DFT results

Compound & Symmetry & Case & Theory & Remark & Result \\
\hline
ordered Hf$_{0.375}$Zr$_{0.5}$Ti$_{0.125}$N & R$\bar{3}$m & - & HSE & - & density of states within about 0.4 eV of the Fermi level 0.283 states/eV per atom \\
Sc6IrTe2 & P31m & Se substituting for Te, 1 in 12 & HSE & - & substitution energy -0.97 eV \\
W-Cu compound WCu$_4$ & Pm & point defect $\mathrm{Cu_{W}}^{0}$ (14-fold site), 30-atom cell, Cu-rich & r²SCAN & - & defect formation energy 0.86 eV \\
potassium lead tin arsenide K$_2$PbSnAs$_2$ & P3m1 & (11$\bar{2}$0) surface, 8.4 Å film & r²SCAN & - & electron affinity 2.65 eV \\
rhombohedral perovskite KNbO$_3$ & - & point defect $\mathrm{Se_{Nb}}$, 1 in 9 & HSE & - & calculated widest gap near the Fermi level 2.292 eV; calculated gap between filled and empty levels 1.492 eV; net spin moment of the cell 1 μB; largest spin moment on one atom 0.149 μB \\
potassium silver gold carbide K$_2$AgAuC$_4$ & Pmmm & - & LDA & doubtful: it includes the strain energy of another functional's geometry & energy of mixing from KAgC2 and KAuC2 in the P42/mmc structure -1.896 meV/atom \\
hafnium niobium titanium carbide Hf$_2$NbTi$_2$C$_5$ & R$\bar{3}$m & vanadium dopant on a titanium site, 1 in 8 & r²SCAN & - & density of states within about 0.4 eV of the Fermi level 0.231 states/eV per atom \\
Ba-Mg-Au-Ag compound BaMg$_2$AuAg & I4mm & (100) surface, 8.9 Å film & PBEsol+D3(BJ) & - & work function 3.30 eV \\
gold gallium tin antimonide Au$_4$GaSnSb$_2$ & I4/mmm & - & LDA & doubtful: it includes the strain energy of another functional's geometry & energy of formation 0.04 eV per atom \\
manganese gold nitride (Mn2AuN) & R-3m & (11-20) slab, 4.3-Å-thick slab & GGA-PBEsol & doubtful & surface energy 1.80 J/m² \\
calcium platinum phosphide CaPt$_3$P & C2/m & point defect $\mathrm{V_{Pt}}^{0}$ (12-fold site), 30-atom cell & r²SCAN & - & density of states within about 0.4 eV of the Fermi level 0.345 states/eV per atom \\
Ca-Pt-Zn compound Ca$_3$Pt$_4$Zn$_7$ & P$\bar{1}$ & point defect $\mathrm{Mg_{Zn}}$ (next to 3 Pt and 5 Zn), 1 in 14 & r²SCAN & - & lattice constant a 4.293 Å; lattice constant b 8.091 Å; lattice constant c 8.346 Å; mean distance from the doped site to its 8 nearest neighbours 2.798 Å; change in volume per atom 0.959 % \\
Co6BSnPb & F-43m & - & GGA-PBEsol & - & energy of formation 0.03 eV per atom \\
magnesium scandium manganese sulfide Mg$_2$Sc$_3$MnS$_8$ & R$\bar{3}$m & - & PBEsol+DMFT & - & largest lasting moment of a d shell in the paramagnet 3.913 μB; largest instantaneous moment of a d shell 4.043 μB \\
Pt-Cu compound Pt$_3$Cu$_4$ & R3m & - & vdW-DF & doubtful: it includes the strain energy of another functional's geometry & energy of formation -0.04 eV per atom \\
ordered Sn$_{1.5}$Si$_{3.5}$C & Cm & - & PET-OMat-S (machine-learned potential) & - & bulk modulus 52 GPa \\